fluorinated In2O3(111) surface of the bixbyite phase at a F coverage of 3.4 nm⁻², reaction In* + 3 F* + pyridine(g) → In vacancy + InF3(py)(g) (py = pyridine) at a top In atom (originally bonded to 3 O and 3 F), simulation cell with a 1.78 nm² cross-section parallel to the surface; r2SCAN+rVV10 (remark: not checked against measurements); overall reaction energy per atom removed 4.97 eV
gas-phase reaction ZnMe(iPr) → ZnHMe + propene; transition-state theory on r2SCAN-D4//PBE0-D3(BJ) (remark: not checked against measurements); log10 of the high-pressure rate constant in s⁻¹ (200 °C) -6.2; log10 of the high-pressure rate constant in s⁻¹ (300 °C) -2.7; log10 of the high-pressure rate constant in s⁻¹ (400 °C) -0.3
CH3C(CH2)CH3 transfer from adsorbed Ta(CH3C(CH2)CH3)I4 to the Al-terminated Al3Ta(110) surface to leave adsorbed TaI4; RPBE//rev-vdW-DF2 (remark: this method puts whole depositions too far uphill); reaction energy (each species adsorbed separately) -1.47 eV
InGaZnO4 (amorphous), In atom (bonded to 6 O; 3.98 Å from the defect) at an O vacancy (charge 0; the missing O was bonded to 2 In, 1 Ga and 1 Zn; nearest metals In at 2.0 Å, In at 2.1 Å, Ga at 2.4 Å, Zn at 2.4 Å and In at 3.2 Å); LAK on r2SCAN geometries (remark: such values missed their lab check, which had only other elements; a learned potential made the glass); quadrupole coupling C_Q of ¹¹⁵In 248 MHz